r²SCAN run on K3BiSe4 in Pnma finished: mean atomic volume = 35.4 Å³/atom
r²SCAN run on B33 AlZr finished: calculated electronic band gap = 0.00 eV; vs expt.: band gap 0 eV (metallic, no gap)
r²SCAN run on Ca4GeSi3 in Pmm2, orthorhombic finished: crystallographic density Dx = 2.75 g/cm3, decomposition energy (negative if stable) = 3 meV/atom, E_coh = 3.92 eV/atom, total density of states (TDOS) at EF = 0.36 per eV per atom
r2SCAN+rVV10 run on CdCl2 in P-3m1, trigonal finished: DOS effective mass of electrons mde = 0.38 m_0, valence-band DOS effective mass = 24.16 m_0, smallest splitting between the lowest and next conduction bands near the conduction band minimum = 2.59 eV, effective electron mass mn* in the direction of lowest mass = 0.36 m_0, largest principal value of the conduction-band effective mass tensor = 0.44 m_0, energy of the lowest opposite-spin conduction state above the conduction band minimum = 0.00 eV
the study of adsorption in HSE06+D4 (starting from r2SCAN's structures) run on Ag5La(10-10) surface in P6/mmm, hexagonal finished: H* adsorption energy ΔE_ads (hybrid DFT, HSE06+D4) = -0.87 eV, HSE06-D4 adsorption energy of CO = -1.77 eV, E_ads(H) − E_ads(CO) (HSE06+D4) = 0.90 eV
r2SCAN+D4 run on GaAl2Se3 in P63/mcm, neutral Se vacancy, Se-rich finished: formation energy = 3.46 eV
r²SCAN run on N4Pa3Sb in R-3m, rhombohedral finished: formation enthalpy = -1.78 eV/atom
r2SCAN+rVV10 run on Ge8Se24Si3Zr(110) surface in C2, monoclinic (remark: perhaps lowered by a distortion) finished: surface energy = 0.59 J/m²
r2SCAN+U run on MnO10Ti4 in I4_1/a, tetragonal finished: G-modulus = 70 GPa, Young's modulus = 187 GPa
HSEsol run on As3Cs20F8RhS16 in Amm2, orthorhombic finished: crystallographic density Dx = 3.59 g/cm3, decomposition energy (negative if stable) = 86 meV/atom
r²SCAN run on La2PS in R-3m, (10-17) surface finished: surface energy = 0.90 J/m²
r²SCAN run on InNiPr in P-62m, hexagonal finished: formation enthalpy = -0.48 eV/atom